DFT results

| Formula | Symmetry | Functional | Computed Eg [eV] |
|---|---|---|---|
| Ca2Au7Zn | P-4m2 | DFT-r2SCAN | 0.00 |
| RbPb2PuO6 | R3 | DFT-HSE06 | 2.31 |
| RbCaAs | P4/nmm | DFT-HSE06 | 2.11 |
| monoclinic Na3Sr2PdO6 | C2/m | DFT-HSE06 | 0.58 |
| orthorhombic TaV2Ge6 | C222 | DFT-r2SCAN | 0.00 |
| monoclinic KCaZnBr5 | C2/c | DFT-HSE06 | 5.08 |
| monoclinic Ag2CoF6 | P21/c | DFT-HSE06 | 0.83 |
| rhombohedral Sn2Ge4Te7 | R-3m | DFT-HSE06 | 0.00 |
| tetragonal Cs2CdF4 | I4/mmm | DFT-r2SCAN | 4.88 |
| KCu4Cl7 | Pmn21 | r2SCAN+U+rVV10 | 0.00 |
| BiTiTeO6 | P-31c | DFT-HSE06 | 0.67 |
| tetragonal LiBa2AgO4 | P4/mmm | DFT-HSE06 | 2.16 |
| rhombohedral Cu3MnCr8Se16 | R3m | DFT-HSE06 | 0.00 |
| orthorhombic AgCuSn2Se4 | Fmm2 | DFT-HSE06 | 0.00 |
| monoclinic ThAs8O18 | C2/c | DFT-HSE06 | 5.49 |
| monoclinic HgCdTe2 | Cm | GW (G₀W₀@r2SCAN) | 0.68 |
| tetragonal Ti11Ni4 | P42/mnm | DFT-r2SCAN | 0.00 |
| Rb3Cl2F | Immm | DFT-HSE06 | 6.31 |
| monoclinic Na3In2GaO6 | C2/m | DFT-r2SCAN | 2.97 |
| K2Pu2VS6 | C2/m | r2SCAN+rVV10 | 0.00 |
| half-Heusler LuNiSb | F-43m | DFT-HSE06 | 0.34 |
| monoclinic ZrSnBr6 | C2/m | r2SCAN+rVV10 | 1.99 |
| hexagonal MnCrN2 | P63/mmc | DFT-r2SCAN | 0.00 |
| orthorhombic BaCa2MoN4 | Pbca | DFT-HSE06 | 3.41 |